Calculated properties

| Formula | Symmetry | Functional | mh* (harmonic average over directions) [m_0] |
|---|---|---|---|
| PbZnSe2 | P3m1 | DFT (PBEsol) | 0.438 |